In$_{5}$AlP$_{5}$Sb in No. 25, +2% uniaxial strain along [100] by GFN1-xTB (tight binding) -> E$_{strain}$ 2.106 meV per atom, uniaxial stress σ (positive in tension) 1.272 GPa
Zr$_{4}$HfSiN$_{2}$ in No. 187, -1.2% biaxial strain in the (0001) plane by MACE-MPA-0 (machine-learned potential) -> E$_{strain}$ 3.734 meV per atom, avg. in-plane stress (+ = tension) -2.972 GPa
C4H12Br4FeAs in F-43m, +1.5% shear strain between [001] and [110] by MACE-MPA-0+D3(BJ) (machine-learned potential) -> E$_{strain}$ 0.071 meV per atom, shear stress τ 0.097 GPa
Ag$_{2}$CeN$_{2}$ (silver cerium nitride) in No. 164, -1.2% biaxial strain in the (0001) plane by MACE-MPA-0 (machine-learned potential) -> E$_{strain}$ 2.691 meV per atom, avg. in-plane stress (+ = tension) -2.340 GPa
Pb$_{3}$MgSe$_{4}$ (lead magnesium selenide) in No. 166, +1.5% uniaxial strain along [1-100] by GFN1-xTB (tight binding) -> E$_{strain}$ 1.017 meV per atom, uniaxial stress σ (positive in tension) 0.891 GPa
Hf$_{3}$Mn$_{2}$Pd intermetallic in No. 123, +2% biaxial strain in the (110) plane, other dimensions held by r2SCAN (remark: doubtful) -> E$_{strain}$ 15.08 meV per atom
SrPb$_{5}$Te$_{6}$ (strontium lead telluride) in No. 12, -3% biaxial strain in the (001) plane by PBEsol -> E$_{strain}$ 10.96 meV per atom, avg. in-plane stress (+ = tension) -1.739 GPa
Pt$_{5}$Cu$_{7}$ intermetallic in No. 8, -3% biaxial strain in the (001) plane by MEAM (force field) -> E$_{strain}$ 12.55 meV per atom, avg. in-plane stress (+ = tension) -5.426 GPa
Ti$_{4}$CN$_{3}$ in No. 65, +1.6% uniaxial strain along [010] by PET-OMAD-S (machine-learned potential) -> E$_{strain}$ 3.744 meV per atom, uniaxial stress σ (positive in tension) 7.733 GPa
Ag$_{2}$Te$_{2}$S in No. 12, +1.5% uniaxial strain along [010] by PET-OMat-S (machine-learned potential) -> E$_{strain}$ 0.598 meV per atom, uniaxial stress σ (positive in tension) 0.458 GPa
HfCoGe in Pnma, +1.2% biaxial strain in the (001) plane by MACE-MPA-0 (machine-learned potential) -> E$_{strain}$ 3.288 meV per atom, avg. in-plane stress (+ = tension) 2.851 GPa
WMo$_{3}$Se$_{8}$ (tungsten molybdenum selenide) in No. 187, -3% biaxial strain in the (0001) plane by MACE-MPA-0+D3(BJ) (machine-learned potential) -> E$_{strain}$ 26.55 meV per atom, avg. in-plane stress (+ = tension) -7.335 GPa
Ta$_{2}$V$_{3}$W intermetallic in No. 166, -1% biaxial strain in the (11-20) plane by PET-OMAD-S (machine-learned potential) -> E$_{strain}$ 2.400 meV per atom, avg. in-plane stress (+ = tension) -2.607 GPa
δ-TiH2 in Fm-3m, -1% uniaxial strain along [110] by PET-MAD-S 1.6 (machine-learned potential) -> E$_{strain}$ 0.158 meV per atom, uniaxial stress σ (positive in tension) -0.695 GPa
Ti4AlN3 in P63/mmc, -1.2% biaxial strain in the (0001) plane by PBEsol -> E$_{strain}$ 4.542 meV per atom, avg. in-plane stress (+ = tension) -5.802 GPa
CoAg in R-3m, -0.8% biaxial strain in the (0001) plane by PBEsol -> E$_{strain}$ 1.994 meV per atom, avg. in-plane stress (+ = tension) -2.829 GPa